{"compound": "a 5-atom Ag cluster on bare RuAl(110)", "system": "lowest heaped or upright form", "method": "GGA-PBEsol", "shortest Ag-Ag distance in the cluster [Å]": 2.73, "distance to the nearest surface Al atom [Å]": 2.65, "qB(cluster) [e]": -0.69, "Hirshfeld-partitioned net spin moment on the supported cluster [Bohr magnetons]": 0.0, "adhesion energy of the cluster to the support, without cluster relaxation energy (positive = attractive) [eV]": 8.29}
{"compound": "Ag_2/1T-SnS2 (monolayer)", "system": "energetically preferred flat adsorption geometry", "method": "r2SCAN+rVV10", "shortest Ag-Ag distance in the cluster [Å]": 2.69, "distance to the nearest surface S atom [Å]": 2.52, "qB(cluster) [e]": 0.66, "Hirshfeld-partitioned net spin moment on the supported cluster [Bohr magnetons]": 0.5, "adhesion energy of the cluster to the support, without cluster relaxation energy (positive = attractive) [eV]": 1.53}
{"compound": "4-atom Ag cluster on the Rh(111) surface", "system": "most stable three-dimensional or standing geometry", "method": "GGA-PBEsol", "shortest Ag-Ag distance in the cluster [Å]": 2.70, "distance to the nearest surface Rh atom [Å]": 2.69, "qB(cluster) [e]": 0.24, "Hirshfeld-partitioned net spin moment on the supported cluster [Bohr magnetons]": 0.0, "adhesion energy of the cluster to the support, without cluster relaxation energy (positive = attractive) [eV]": 6.88}